CCSD(T)//ωB97X-D3(BJ) predicts that FeS<sub>2</sub> → FeS + S (gas phase) (remark: not checked against measurements; a ground state's spin is unsure) has a bond dissociation energy at 0 K of 2.76 eV.
harmonic transition-state theory on rev-vdW-DF2 gives the surface reaction RhCl(CO)_ads → RhCl_ads + CO_ads on Rh(111) with a N precoverage of 6.0 × 10¹⁴ atoms/cm² (slab area 1.01 × 10⁻¹⁴ cm² per cell) (remark: this method missed its lab check on clean surfaces' barriers; the layer has a lower arrangement that the search missed; the barrier may be too high, as the path starts above the reactants' lowest state; the layer rearranges into a higher form than its reference, and a lower one may exist) a log10 of the forward rate constant in s⁻¹ (200 °C) of 4.8, a log10 of the forward rate constant in s⁻¹ (300 °C) of 6.1, a log10 of the forward rate constant in s⁻¹ (400 °C) of 7.0 and a log10 of the backward rate constant in s⁻¹ (300 °C, per site at unit coverages) of 5.4.
r²SCAN-D4//ωB97X-D3(BJ) predicts that the gas-phase reaction WF6 + cyclo[NHSiH2NHSiH2] → W(cyclo[NSiH2NHSiH2])F5 + HF (second reactant: a molecular model of a silazane ring of two Si; surface modeled: silicon nitride) (remark: not checked against measurements; a structure keeps a stray imaginary mode) has a reaction enthalpy at 298 K of 27.4 kJ/mol.
B2GP-PLYP-D3(BJ)//ωB97X-D3(BJ) predicts that the gas-phase dissociative electron attachment e⁻ + Hf(CH2SiMe3)Cl3 → HfCl3 + CH2SiMe3⁻ (remark: not checked against measurements) has a thermochemical threshold energy at 0 K of 2.84 eV.
rev-vdW-DF2 predicts that Sc(cyclo[CCHCHCHCH])Cp adsorbed on Al/Sc-terminated Al3Sc(111) has a shortest bond from adsorbate Sc to surface Al of 2.91 Å, a shortest bond from adsorbate C to surface Al of 2.14 Å, a shortest bond from adsorbate C to surface Sc of 2.36 Å, a shortest bond from adsorbate H to surface Sc of 2.15 Å, a longest Sc-C bond length within the adsorbate of 2.54 Å and a longest C-C bond length within the adsorbate of 1.45 Å.
r²SCAN on HSE06 geometries gives a N dopant on an O site next to an O vacancy in alpha-Al<sub>2</sub>O<sub>3</sub> (space group R-3c) (q = +2, S = 1/2, approximately C1 symmetry) a net spin on all the Al atoms of 0.01 electrons, a net spin on all the N atoms of 0.80 electrons and a net spin on all the O atoms of 0.18 electrons.
r²SCAN with semicore states predicts that a Zn atom (bonded to 5 O at 2.01 to 2.18 Å) in low-density amorphous InGaZnO<sub>4</sub> (5.24 g/cm³) (quenched structure 6, no defects) (remark: such values missed their lab check; a learned potential made the glass) has a quadrupole coupling C_Q of ⁶⁷Zn of 18.4 MHz.
r²SCAN+rVV10 predicts that MoOCl4 adsorbed on bare NiSi(010), in the setting Pnma, whose b is the shortest axis (1.13 nm² cell) (remark: the slab has a lower form) has a shortest distance from the molecule's O to the surface's Si of 1.63 Å, a shortest distance from the molecule's Cl to the surface's Si of 2.22 Å, a shortest distance from the molecule's Cl to the surface's Ni of 2.28 Å, an elongation of the molecule's most stretched Mo-O bond on adsorption of 15 % and a net Bader charge of the adsorbed molecule of -1.97 e.
PBE0-D3(BJ)/SMD//B3LYP-D4 with 12 explicit outer waters predicts that aqueous complex formation ([Hf(OH)<sub>2</sub>(H<sub>2</sub>O)<sub>6</sub>]^2+ + H<sub>4</sub>SiO<sub>4</sub> = [Hf(H<sub>3</sub>SiO<sub>4</sub>)(OH)(H<sub>2</sub>O)<sub>5</sub>]^2+ + 2 H<sub>2</sub>O) (ligand, in any protonation state: silicate) (remark: not checked against measurements, and ωB97M-V/SMD's mean absolute error on binding constants is 1.8 log units) has a log10 of the equilibrium constant at 25 °C of 4.4.
ωB97M-V//ωB97X-D3(BJ) gives TeOF<sub>2</sub>⁺ formation from gas-phase TeOF<sub>3</sub> (e⁻ + TeOF<sub>3</sub> → TeOF<sub>2</sub>⁺ + F + 2e⁻) (remark: not checked against measurements) a thermochemical threshold energy at 0 K of 12.92 eV.
TASK on r²SCAN+rVV10 geometries gives a tetragonal BaTiO<sub>3</sub>(001) film (space group P4mm) between two short-circuited SrO-terminated SrRuO<sub>3</sub>(001) electrodes (thickness 17 cation planes, terminated by TiO<sub>2</sub>, SrRuO<sub>3</sub> in the cubic perovskite structure strained to match the ferroelectric, abrupt junctions, single-domain state) (remark: the same calculation in r2SCAN+rVV10 missed its lab check; includes any change in the interface's bonding) a change in the electron barrier on polarization switching (pointing away from the electrode minus toward it) of 0.80 eV.
RPBE//rev-vdW-DF2 gives the surface reaction AlH<sub>3</sub>(N(CH<sub>3</sub>)<sub>3</sub>)(ads) → AlH<sub>3</sub>(ads) + N(CH<sub>3</sub>)<sub>3</sub>(ads) on Al<sub>3</sub>Ti(110) with Al termination an activation barrier from the adsorbed reactant of 0.46 eV and an energy of the transition state relative to the gas-phase reactant of -0.17 eV.